zinc-blende CdS [F-43m] by PBE -> direction-averaged hole mass mh (harmonic mean) 0.288 m_e, modulus of rigidity (Hill average) 17.40 GPa, VRH Young's modulus 47.12 GPa, c11 66.81 GPa, c12 47.46 GPa, c44 25.75 GPa; vs lab value: CdS (hexagonal, P63mc): shear modulus 15 GPa (293 K, polycrystal average from single-crystal data), Young's modulus 42 GPa (293 K, polycrystal average from single-crystal data); CdS (wurtzite, zincblende): hole mass 0.8 m_e (300 K)
MgZn4Se5 [Cm] by LDA -> direction-averaged hole mass mh (harmonic mean) 0.256 m_e
WMo3Se3S3Te2 [Pm] by optB88-vdW -> direction-averaged hole mass mh (harmonic mean) 1.640 m_e, energy of mixing ΔE_mix (reference states: WMo3Se6Te2 and WMo3S6Te2, both in space group Pm) -2.051 meV/atom
Mg3ZnS3Te [Amm2] by PBE -> direction-averaged hole mass mh (harmonic mean) 0.357 m_e, modulus of rigidity (Hill average) 19.46 GPa, VRH Young's modulus 51.81 GPa, maximum zone-centre vibrational frequency of the computational cell 330.7 cm-1, energy of mixing ΔE_mix (reference states: Zn4S3Te and Mg4S3Te, both in space group Amm2) -30.24 meV/atom, Poisson's ratio (Voigt–Reuss–Hill average) 0.331
WMoSTe3 [Pmn21] by PBE+D3(BJ) (remark: doubtful) -> direction-averaged hole mass mh (harmonic mean) 1.302 m_e
Mg3Cd5Zn2S6Se4 [P1] by PBE -> direction-averaged hole mass mh (harmonic mean) 0.671 m_e
Mg2PCl [P-6m2] by PBEsol (remark: doubtful) -> direction-averaged hole mass mh (harmonic mean) 0.622 m_e
InGaAlN3 [Cm] by PBEsol -> direction-averaged hole mass mh (harmonic mean) 0.437 m_e, modulus of rigidity (Hill average) 85.82 GPa, VRH Young's modulus 220.6 GPa
Be2ZnF6 [C222] by PBE+D3(BJ) -> direction-averaged hole mass mh (harmonic mean) 3.724 m_e
PbSe [Cmcm] by rev-vdW-DF2 (remark: doubtful) -> direction-averaged hole mass mh (harmonic mean) 0.172 m_e; vs lab value: PbSe (Fm-3m): hole mass 0.34 m_e (300 K)
ZnLa2O4 [I4/mmm] by PBE+D3+U (remark: doubtful) -> direction-averaged hole mass mh (harmonic mean) 0.838 m_e
SnCSi22 [P1] by mBJ (remark: doubtful) -> direction-averaged hole mass mh (harmonic mean) 0.297 m_e
Lu2ScAlO6 [R3] by BLYP -> direction-averaged hole mass mh (harmonic mean) 1.792 m_e
TaVW2O11 [R3m] by LDA (remark: doubtful) -> direction-averaged hole mass mh (harmonic mean) 2.399 m_e
Sb4S3Te3 [Cm] by revPBE+D3 -> direction-averaged hole mass mh (harmonic mean) 0.136 m_e
Be2CdZnSe4 [Cm] by r2SCAN -> direction-averaged hole mass mh (harmonic mean) 0.402 m_e
SnHfTi2O8 [P3m1] by PBE (remark: doubtful) -> direction-averaged hole mass mh (harmonic mean) 1.589 m_e
GeSnSiN4 [Cm] by PBE (remark: doubtful) -> direction-averaged hole mass mh (harmonic mean) 0.974 m_e
Al4PAsSb2 [R3m] by PBE -> direction-averaged hole mass mh (harmonic mean) 0.227 m_e, modulus of rigidity (Hill average) 34.02 GPa, VRH Young's modulus 85.57 GPa, c11 108.4 GPa, c12 34.88 GPa
Y2ScGaAlN5 [Cm] by PBEsol -> direction-averaged hole mass mh (harmonic mean) 0.492 m_e
AgLiH4N2 [Fdd2] by revPBE -> direction-averaged hole mass mh (harmonic mean) 1.633 m_e
HfZrSiGeO8 [I-4m2] by PBEsol -> direction-averaged hole mass mh (harmonic mean) 2.671 m_e, energy of mixing ΔE_mix (reference states: HfZrSi2O8 and HfZrGe2O8, both in space group I-4m2) 6.332 meV/atom
CdFeCoSb2P6O24 [R3] by PBE+U -> direction-averaged hole mass mh (harmonic mean) 4.931 m_e, largest local spin magnetic moment μ_spin 4.210 μ_B
Cs2SiCl6 [Fm-3m] by PBEsol (remark: doubtful) -> direction-averaged hole mass mh (harmonic mean) 2.062 m_e